Computed values

DD-r²SCANH with spin-orbit coupling run on trigonal BaLuHO2 [P3_1] finished: excess of the least direct gap over the band gap by DD-r2SCANH = 0.07 eV
band alignment (HSE06, as a correction to r²SCAN) run on triclinic PbNd6O4(PO4)4(-211) slab [P-1], against: InP (remark: 4f levels left out) finished: barrier for holes from InP by HSE06 = 1.64 eV, limiting barrier from InP by HSE06 at the most stable face = 1.64 eV
HSE06 run on monoclinic Zn2InAl3Se8 [C2] finished: theoretical band gap = 2.77 eV
r²SCAN run on HfIr3 [Pm-3m] finished: root-mean-square Fermi velocity = 5.67 10⁵ m/s, plasma frequency along a = 5.95 eV, plasma frequency along b = 5.95 eV, plasma frequency along c = 5.95 eV
r²SCAN+rVV10 run on triclinic KNaSbAsF10 [P1] finished: density = 3.51 g/cm³, energy above competing phases = 42 meV/atom, cohesive energy = 3.86 eV/atom
r²SCAN run on monoclinic Li2Mg2Hf3N6 [C2/m] finished: density = 7.61 g/cm³, energy above competing phases = 123 meV/atom, cohesive energy = 5.62 eV/atom
r²SCAN+U run on orthorhombic LuNi2O5 [Pbam] finished: largest atomic moment = 0.93 μB, magnetisation = 0.00 T, lead of parallel spins over the best other order = -6 meV per magnetic atom
r²SCAN run on orthorhombic NbSbO4 [Pna2_1] finished: net moment = 0.00 μB per atom
PBEsol run on HgIn2GeP4 [P-42m] finished: shear modulus = 33 GPa, Young's modulus = 85 GPa
r²SCAN run on triclinic Tl31Bi(P2O7)8 [P1] finished: density = 7.36 g/cm³, energy above competing phases = 29 meV/atom, cohesive energy = 4.46 eV/atom
r²SCAN run on Co17Ni12 [I-43m] finished: density = 9.01 g/cm³, energy above competing phases = 100 meV/atom, cohesive energy = 4.62 eV/atom, states at Fermi level = 0.87 per eV per atom
LAK run on orthorhombic BaSrMgP2 [Cmc2_1] finished: net moment = 0.00 μB per atom
r²SCAN run on La5PdTe4 [I4/m] finished: theoretical band gap = 0.00 eV
derived from r²SCAN, and from the RPA on the lowest face (on RPBE's orbitals, with r²SCAN's relaxation) run on tetragonal CuAl3P2Se2 [P-4m2] finished: Griffith toughness by the RPA = 0.27 MPa √m
r²SCAN run on orthorhombic Zr2IrPtAuHg [Amm2] finished: bulk modulus = 170 GPa
r²SCAN+rVV10 run on orthorhombic GdSAt [Pmmn] finished: net moment = 0.00 μB per atom